Simulation summary

compound, case, theory, remark, formation energy E_f [eV]
Ta2Se, "neutral Ta vacancy (13-fold site) in a sheet, 54-atom cell, Se-rich", DFT-HSE06, doubtful: it includes the strain energy of another functional's geometry, -0.54